Simulation summary

Calculations on Pd<sub>3</sub>Pt<sub>5</sub> (space group I4/mmm) with PBE (remark: doubtful: it includes the strain energy of another functional's geometry) yield an enthalpy of mixing ΔH<sub>mix</sub> with respect to pure Fm-3m platinum and Fm-3m palladium of -22.19 meV/atom.